DFT results

[PBEsol] hexagonal EuGaGe (P6_3/mmc, #194), neutral europium monovacancy (V_{Eu}) (site 1 of 2), 36-atom cell: avg. 1NN radial relaxation around the defect (+ outward, − inward) = -0.009 angstrom, maximum change in position of a host atom = 0.038 angstrom
[r2SCAN] Mg3Au2Zn2 (Cmmm), neutral Au vacancy, 28-atom cell: avg. 1NN radial relaxation around the defect (+ outward, − inward) = 0.022 angstrom, maximum change in position of a host atom = 0.364 angstrom
[r2SCAN] cubic AsNiZn (F-43m, #216), neutral arsenic-on-nickel antisite (As_{Ni}), 24-atom cell: avg. 1NN radial relaxation around the defect (+ outward, − inward) = 0.193 angstrom, maximum change in position of a host atom = 0.210 angstrom
[r2SCAN] triclinic PbSSnTe (P-1, #2), neutral sulfur-on-tin antisite (S_{Sn}), 32-atom cell: avg. 1NN radial relaxation around the defect (+ outward, − inward) = 0.074 angstrom, maximum change in position of a host atom = 0.411 angstrom
[PBEsol] cubic AgGa7 (Fm-3m, #225), neutral silver monovacancy (V_{Ag}), 32-atom cell: avg. 1NN radial relaxation around the defect (+ outward, − inward) = -0.056 angstrom, maximum change in position of a host atom = 0.056 angstrom
[r2SCAN] triclinic HgTe2Zn (P1, #1), neutral tellurium monovacancy (V_{Te}) (site 6 of 6), 24-atom cell: avg. 1NN radial relaxation around the defect (+ outward, − inward) = -0.338 angstrom, maximum change in position of a host atom = 2.614 angstrom
[r2SCAN] orthorhombic B2NbZr (Amm2, #38), neutral zirconium monovacancy (V_{Zr}), 28-atom cell: avg. 1NN radial relaxation around the defect (+ outward, − inward) = 0.033 angstrom, maximum change in position of a host atom = 0.075 angstrom
[r2SCAN] triclinic Cu2La2P3 (P-1, #2), neutral copper monovacancy (V_{Cu}) (5-fold site), 28-atom cell: avg. 1NN radial relaxation around the defect (+ outward, − inward) = 0.063 angstrom, maximum change in position of a host atom = 0.164 angstrom
[r2SCAN] monoclinic Ge5Si (P2/m, #10), neutral germanium monovacancy (V_{Ge}) (site 1 of 5), 72-atom cell: avg. 1NN radial relaxation around the defect (+ outward, − inward) = -0.258 angstrom, maximum change in position of a host atom = 0.314 angstrom
[r2SCAN] tetragonal AuLa5Pd2 (I4/mcm, #140), neutral lanthanum monovacancy (V_{La}) (14-fold site), 32-atom cell: avg. 1NN radial relaxation around the defect (+ outward, − inward) = -0.097 angstrom, maximum change in position of a host atom = 0.287 angstrom
[r2SCAN] hexagonal AlIrTa (P-62m, #189), neutral aluminum-on-tantalum antisite (Al_{Ta}), 27-atom cell: avg. 1NN radial relaxation around the defect (+ outward, − inward) = -0.016 angstrom, maximum change in position of a host atom = 0.047 angstrom
[r2SCAN] tetragonal AlNaSi (P4/nmm, #129), neutral aluminum-on-silicon antisite (Al_{Si}), 24-atom cell: avg. 1NN radial relaxation around the defect (+ outward, − inward) = -0.018 angstrom, maximum change in position of a host atom = 0.085 angstrom
[r2SCAN] CdHg3Se3Te (R3m), neutral Se vacancy, 32-atom cell: avg. 1NN radial relaxation around the defect (+ outward, − inward) = -0.015 angstrom, maximum change in position of a host atom = 0.834 angstrom
[r2SCAN] trigonal Al6As3In2P5 (P3m1, #156), neutral indium-on-phosphorus antisite (In_{P}) (site 5 of 5), 48-atom cell: avg. 1NN radial relaxation around the defect (+ outward, − inward) = 0.231 angstrom, maximum change in position of a host atom = 0.231 angstrom
[r2SCAN] tetragonal IrTaZn2 (I-4m2, #119), neutral iridium-on-zinc antisite (Ir_{Zn}) (site 2 of 2), 32-atom cell: avg. 1NN radial relaxation around the defect (+ outward, − inward) = -0.006 angstrom, maximum change in position of a host atom = 0.106 angstrom
[r2SCAN] cubic Al4CuInO8 (F-43m, #216), neutral copper monovacancy (V_{Cu}), 56-atom cell: avg. 1NN radial relaxation around the defect (+ outward, − inward) = 0.024 angstrom, maximum change in position of a host atom = 0.030 angstrom